Simulation summary

crystal & space group & case & functional & remark & result \\
\hline
InGaSeTe & No. 156 & 2D sheet, 3 layers & TASK & doubtful & ionization potential (IP) 5.51 eV \\
Hf3MnIr2 & No. 123 & neutral B interstitial (B(i)), 24-atom cell, from the pure elements & MACE-MPA-0 (machine-learned potential) & - & energy of formation 0.16 eV \\
Ni3PdCu2Sn2 & Pn-3m & - & DFT-r2SCAN & - & enthalpy of formation -0.14 eV per atom \\
MgCd2ZnO4 & No. 12 & Cu substitutional on Cd (CuCd), 1 in 8 & r2SCAN+D3(BJ)-ATM & - & net spin magnetic moment per cell 1 Bohr magnetons; maximum site-projected spin moment 0.649 Bohr magnetons \\